DFT results

1. trigonal hafnium titanium oxide (HfTiO2) (P321, no. 150): DFT-PBEsol average DOS within approximately ±0.4 eV of the Fermi level 0.143 states/eV per atom
2. hexagonal MoZrCS (P-6m2, no. 187), P-6m2 atomic arrangement with 100% mixed pairs: DFT-PBEsol average DOS within approximately ±0.4 eV of the Fermi level 0.493 states/eV per atom
3. tetragonal Nb5Ge3, under biaxial strain of +2% in the (001) plane, other dimensions fixed: DFT (r2SCAN) average DOS within approximately ±0.4 eV of the Fermi level 0.419 states/eV per atom, E_strained − E_unstrained 18.07 meV per atom, average of the two in-plane principal stresses (tension taken as positive) 8.433 GPa
4. trigonal Si6CGe5 (P3m1, no. 156), biaxial ε_∥ = +1.5%, (0001) plane: DFT (LDA) average DOS within approximately ±0.4 eV of the Fermi level 0.076 states/eV per atom
5. cubic lanthanum ruthenium phosphide (LaRu4P12) (Im-3, no. 204), biaxial ε_∥ = -1.5%, (001) plane: DFT-PBEsol average DOS within approximately ±0.4 eV of the Fermi level 0.165 states/eV per atom, E_strained − E_unstrained 7.921 meV per atom, average of the two in-plane principal stresses (tension taken as positive) -5.550 GPa
6. Cu12Sn3Sb (Pmm2), +1.5% biaxial strain in the (001) plane, other dimensions held: DFT (r2SCAN) average DOS within approximately ±0.4 eV of the Fermi level 0.237 states/eV per atom, average of the two in-plane principal stresses (tension taken as positive) 3.816 GPa
7. hexagonal AlBP2 (P-6m2, no. 187): DFT (r2SCAN) (remark: doubtful: the cell's symmetry or starting geometry may have kept it from a lower structure) average DOS within approximately ±0.4 eV of the Fermi level 0.289 states/eV per atom
8. monoclinic Al5In2As5Sb2 (Cm, no. 8), lattice fixed to that of Ga2Al5As5Sb2: DFT (LDA) average DOS within approximately ±0.4 eV of the Fermi level 0.069 states/eV per atom